Within r2SCAN, ordered Ag4In0.5Ga0.5SnSb2 (space group Fmm2) is found to have a calculated energy gap of 0.00 eV. The (100) surface of LaPd2GaGe (space group P4/nmm) (4.3 Å film) was studied in HSE06, where its calculated energy gap equals 0.00 eV. La3Bi2S(11-20) (space group P-3m1) (4.5 Å film) was studied in PBEsol, where its calculated energy gap equals 0.00 eV. V3N5 (space group Cmcm) was studied in HSE06, where its calculated energy gap equals 0.60 eV. The (110) surface of Ti2TaNi (space group P4/mmm) (8.4 Å film) was studied in HSE06, where its calculated energy gap equals 0.00 eV. Sr2Pd2Ag(100) (space group P4/mbm) (18.5 Å film) was studied in HSE06, where its calculated energy gap equals 0.00 eV. Within GW (G0W0 from PBEsol), K4Bi3SbS4Se4 (space group Cm) is found to have a calculated energy gap of 1.62 eV. Within HISS, MgCu2Zn4(10-11) (space group R-3m) (10.8 Å film) is found to have a calculated energy gap of 0.00 eV.